DFT results

[ωB97M-V//ωB97X-D3(BJ)] the gas-phase dissociation GeH(OH)⁺ → GeH⁺ + OH (remark: not checked against measurements): ΔE of dissociation at 0 K = 2.91 eV
[ωB97M-V//ωB97X-D3(BJ)] the gas-phase dissociation RuO2Cl2⁻ → RuO2Cl + Cl⁻ (remark: not checked against measurements): ΔE of dissociation at 0 K = 2.34 eV
[ωB97M-V//ωB97X-D3(BJ)] gas-phase dissociation CF3CH2⁺ (rearranged) → CF3⁺ + CH2, parent molecule: 2,2,2-trifluoroethyl radical (remark: not checked against measurements): ΔE of dissociation at 0 K = 4.69 eV
[ωB97M-V//ωB97X-D3(BJ)] dissociation of gaseous La(OH)2⁻ into La(OH)⁻ and OH (remark: not checked against measurements): ΔE of dissociation at 0 K = 5.37 eV
[ωB97M-V//ωB97X-D3(BJ)] S⁺ elimination from MoS2⁺ in vacuum to yield MoS (remark: not checked against measurements): ΔE of dissociation at 0 K = 6.76 eV
[ωB97M-V//ωB97X-D3(BJ)] the gas-phase dissociation LaCl2(NMe2)⁻ → LaCl(NMe2)⁻ + Cl (remark: not checked against measurements): ΔE of dissociation at 0 K = 5.46 eV
[ωB97M-V//ωB97X-D3(BJ)] the gas-phase dissociation SbMe2(SMe)⁺ → SbMe(SMe)⁺ + CH3 (remark: not checked against measurements): ΔE of dissociation at 0 K = 1.54 eV
[ωB97M-V//ωB97X-D3(BJ)] gas-phase reaction MnOCl⁻ → MnO + Cl⁻ (remark: not checked against measurements): ΔE of dissociation at 0 K = 2.89 eV
[ωB97M-V//ωB97X-D3(BJ)] gas-phase dissociation AsPhCl2⁻ → AsPhCl⁻ + Cl (remark: not checked against measurements): ΔE of dissociation at 0 K = 3.12 eV
[ωB97M-V//ωB97X-D3(BJ)] gas-phase dissociation InMe(OSiH3)⁺ → InMe + SiH3O⁺ (rearranged) (remark: not checked against measurements): ΔE of dissociation at 0 K = 2.12 eV
[ωB97M-V//ωB97X-D3(BJ)] gas-phase dissociation MoCpH2⁻ → MoCpH + H⁻ (remark: not checked against measurements; a ground state's spin is unsure): ΔE of dissociation at 0 K = 3.16 eV
[ωB97M-V//ωB97X-D3(BJ)] gas-phase dissociation i-C4H10⁺ → iBu + H⁺, parent molecule: isobutane (remark: not checked against measurements): ΔE of dissociation at 0 K = 7.53 eV
[ωB97M-V//ωB97X-D3(BJ)] dissociation of gaseous C2HF3⁻ into CF2⁻ and CHF, parent molecule: trifluoroethylene (remark: not checked against measurements; the ion is at best metastable): ΔE of dissociation at 0 K = 3.77 eV
[ωB97M-V//ωB97X-D3(BJ)] the gas-phase dissociation CrO2Cl2⁻ → CrOCl2 + O⁻ (remark: not checked against measurements; unsure, as CCSD(T) disagrees; the double hybrid and the other functionals disagree): ΔE of dissociation at 0 K = 6.10 eV
[ωB97M-V//ωB97X-D3(BJ)] the gas-phase dissociation S(OMe)2⁻ → S(OMe)⁻ + OCH3 (remark: not checked against measurements): ΔE of dissociation at 0 K = 1.08 eV
[ωB97M-V//ωB97X-D3(BJ)] the gas-phase dissociation WBr⁺ → W + Br⁺ (remark: not checked against measurements; includes a large, rough spin-orbit shift; a ground state's spin is unsure): ΔE of dissociation at 0 K = 7.49 eV
[ωB97M-V//ωB97X-D3(BJ)] dissociation of CoF2(NH2)⁺ into CoF2 and NH2⁺ in the gas phase (remark: not checked against measurements; a ground state's spin is unsure): ΔE of dissociation at 0 K = 2.51 eV
[ωB97M-V//ωB97X-D3(BJ)] gas-phase reaction TiCl2I⁻ → TiCl2 + I⁻ (remark: not checked against measurements): ΔE of dissociation at 0 K = 2.31 eV
[ωB97M-V//ωB97X-D3(BJ)] the gas-phase dissociation InF2Cl⁺ → InFCl + F⁺ (remark: not checked against measurements): ΔE of dissociation at 0 K = 10.13 eV
[ωB97M-V//ωB97X-D3(BJ)] gas-phase dissociation SeMe(SH)⁺ → SeMe⁺ + SH (remark: not checked against measurements): ΔE of dissociation at 0 K = 2.96 eV
[ωB97M-V//ωB97X-D3(BJ)] Hf⁺ + NCO dissociation channel of gaseous Hf(NCO)⁺ (remark: not checked against measurements; spin-contaminated; an atom's spin-orbit lowering may be too small): ΔE of dissociation at 0 K = 4.99 eV
[ωB97M-V//ωB97X-D3(BJ)] gas-phase dissociation SiMe2(NHSiMe3)⁺ → SiMe2⁺ + NHSiMe3 (remark: not checked against measurements): ΔE of dissociation at 0 K = 6.05 eV
[ωB97M-V//ωB97X-D3(BJ)] gas-phase dissociation SnCp(OH)⁺ → SnCp⁺ + OH (remark: not checked against measurements): ΔE of dissociation at 0 K = 1.13 eV
[ωB97M-V//ωB97X-D3(BJ)] gas-phase dissociation CuH(acac)⁻ → Cu(acac)⁻ + H, acac: acetylacetonato (remark: not checked against measurements; the double hybrid and the other functionals disagree): ΔE of dissociation at 0 K = 3.52 eV
[ωB97M-V//ωB97X-D3(BJ)] gas-phase dissociation SnCl3(NEt2)⁻ → SnCl2(NEt2)⁻ + Cl (remark: not checked against measurements): ΔE of dissociation at 0 K = 2.16 eV
[ωB97M-V//ωB97X-D3(BJ)] the gas-phase dissociation InHF2⁻ → InHF + F⁻ (remark: not checked against measurements): ΔE of dissociation at 0 K = 2.94 eV
[ωB97M-V//ωB97X-D3(BJ)] I atom loss from gas-phase RhOI⁻ to give RhO⁻ (remark: not checked against measurements): ΔE of dissociation at 0 K = 4.00 eV
[ωB97M-V//ωB97X-D3(BJ)] gas-phase dissociation Ru(acac)⁺ → Ru + acac⁺ (rearranged), acac: acetylacetonato (remark: not checked against measurements; an atom's spin-orbit lowering may be too small): ΔE of dissociation at 0 K = 5.21 eV
[ωB97M-V//ωB97X-D3(BJ)] gas-phase dissociation GaCl3(thf)⁺ → GaCl2(thf)⁺ + Cl, thf: tetrahydrofuran (remark: not checked against measurements): ΔE of dissociation at 0 K = 0.79 eV
[ωB97M-V//ωB97X-D3(BJ)] gas-phase unimolecular decomposition of the InCl2(NH2) cation to the InCl2 cation and neutral NH2 (remark: not checked against measurements): ΔE of dissociation at 0 K = 1.67 eV
[ωB97M-V//ωB97X-D3(BJ)] F loss from IrF(CO)2⁺ to give Ir(CO)2⁺ in the gas phase (remark: not checked against measurements; a ground state's spin is unsure): ΔE of dissociation at 0 K = 3.60 eV
[ωB97M-V//ωB97X-D3(BJ)] dissociation of gaseous InH(NH2)⁻ into InH⁻ and NH2 (remark: not checked against measurements; a structure keeps a stray imaginary mode): ΔE of dissociation at 0 K = 2.92 eV